V3CP [Cmcm]; r2SCAN; ΔEf -0.8 eV per atom
ZnMg2O3 [P-3m1]; r2SCAN; density ρ 4.75 g/cm^3; energy above the convex hull of competing phases 34 meV/atom; E_coh 4.73 eV per atom